DFT results

## amorphous InGaZnO4 (cooled at 3 K/ps), Ga atom (bonded to 4 O; 3.91 Å from the defect) at an O vacancy holding one H (charge -1; as H on metal; the missing O was bonded to 1 In and 2 Ga; nearest metals Ga at 1.6 Å, In at 1.6 Å, Ga at 2.2 Å, In at 3.1 Å and Ga at 3.6 Å)
LAK on r2SCAN geometries results
remark: such values missed their lab check; a learned potential made the glass; metals trap two of the electrons, and in HSE06 such forms are almost never as stable as charge +1
nuclear quadrupole coupling constant C_Q of ⁷¹Ga: 26.2 MHz